Simulation summary

## Si(100)-(2×1) with H-Si-Si-H surface dimers, reaction Si-H* + Mn(EtCp)2 → Si-Mn(EtCp)* + EtCpH (ligand exchange on a hydrogen-ended surface), cell cross-section 1.18 nm² parallel to the surface
r2SCAN+rVV10 results
remark: not checked against measurements; the path was followed in a higher electronic state
E_des of the gaseous product: 0.97 eV

## amorphous SiO2 surface with a coverage of 4.1 OH/nm², etch step (*O)SiF3 + CHF3(g) → *OCHF2 + SiF4(g) (CHF3 breaking the last Si-O back bond; once the site has reacted with 2 HF), Si site with initial Si-F bond lengths of 1.56, 1.57 and 1.57 Å and Si-O of 1.60 Å, cleavage of the 1.60 Å bond, 1.45 nm² surface cell
HSE06-D3(BJ)//r2SCAN+rVV10 results
remark: not checked against measurements; a better way to the gas may need less; one patch of a glass that a learned potential made; one site of one small amorphous model; the surface is metastable, as it has a lower form
desorption energy of the gas-phase product: 0.28 eV

## hydroxylated anatase TiO2(001), with 4.7 terminal OH per nm², etch step *Ti + *OH + HCl(g) → *Ti-Cl + H2O(g) (HCl turning OH into H2O), simulation cell with a 1.28 nm² cross-section parallel to the surface
ωB97M-V//r2SCAN+rVV10 results
remark: not checked against measurements; a better way to the gas may need less
desorption energy (E_des) of the gas-phase product: 1.63 eV

## slab of Ge(110) whose top-layer atoms are each capped with one H, etch step (*Ge)(*GeH)GeF2 + HF(g) + HF(g) → (*Ge)GeF3 + *GeH2 + HF(g) (HF breaking the Ge-Ge chain bond, with a second HF as the proton's relay; once the site has reacted with 1 HF), computational cell spanning 1.36 nm² in the surface plane
rev-vdW-DF2//r2SCAN+rVV10 results
remark: not checked against measurements; a better way to the gas may need less
desorption energy of the gas-phase product: 0.41 eV

## hydroxylated monoclinic HfO2(-111), with 2.3 terminal OH, 2.3 bridging OH and 2.3 H2O per nm², reaction O-H* + Ti(OiPr)4 → O-Ti(OiPr)3* + iPrOH (first ligand exchange), 1.31 nm² cell
RPBE//r2SCAN+rVV10 results
remark: not checked against measurements; includes a rearrangement after desorption
E_des of the gaseous product: -0.82 eV

## bare In0.5Ga0.5As(110), etch step *Ga + *AsH2 + HBr(g) → *Ga-Br + AsH3(g) (HBr turning AsH2 into AsH3, with its Br going to Ga; once the site has reacted with 2 HBr), 1.46 nm² cell
r2SCAN+rVV10 results
remark: not checked against measurements; a better way to the gas may need less; includes a rearrangement after desorption; the alloy is an ordered stand-in
desorption energy of the gas-phase product: 0.10 eV